KRbTl2O2 (Cm), -0.8% biaxial strain in the (010) plane by r2SCAN meta-GGA -> theoretical lowest direct band-gap energy E_dir 2.047 eV
Ga2SSe2 (I41md) by r²SCAN+rVV10 -> ΔH_f -0.70 eV atom⁻¹